Computed values

Crystal, Symmetry, Theory, Remark, Result
SrNiP2O7, P21/c, r²SCAN+U, -, shear modulus 43 GPa; Young's modulus 108 GPa
W2RuSi3, P4mm, r²SCAN, -, energy of formation -0.22 eV/atom
copper antimony diselenide, Cmc21, r²SCAN, -, net moment 0.00 μB/atom
Sr4CaSi2, C2/m, r²SCAN, -, net moment 0.00 μB/atom
Mn2GaSb, P4/nmm, r²SCAN, -, volume 21.8 Å³/atom
(211) NaRa4B3N6 surface, Im-3m, r²SCAN, may be polar, surface energy 0.83 J/m2
FeReF7, P-1, r²SCAN+U+rVV10, -, density 5.17 g/cm³; energy above competing phases 10 meV/atom
Fe6ZnGa2, Fmmm, r²SCAN, -, energy of formation -0.06 eV/atom